Calculated properties

a mean-field microkinetic model on RPBE//rev-vdW-DF2 (worse than guessing on published processes) gives CoAl thermal ALD on Al/Co-terminated CoAl(110) using Co(CO)₃(NO) followed by AlH₃(N(CH₃)₃) (doses: 10 Pa for 2 s then 100 Pa for 10 s, with 5 s purges) (remark: this model missed its lab check; growth from the precursor alone may be false; the model has no sink for the precursor's carbon, so any that stays limits growth; saturation is unsure, as dense layers rebuild the surface; the cycles deposit an excess of the co-reactant's metal, off the film's composition, with solid C favoured; the amount may depend on the film's assumed reach; the co-reactant alone keeps depositing its own metal) a net Al deposition per ALD cycle at 400 °C of 1.1e+07 atoms/nm² and a net Co deposition per ALD cycle at 400 °C of 8.7 atoms/nm².